DFT results

## orthorhombic GdMn₁₂ (space group Imm2)
DFT (r2SCAN) results
mean Bader basin volume (Gd): 18.2 Å³
mean Bader basin volume (Mn): 15.9 Å³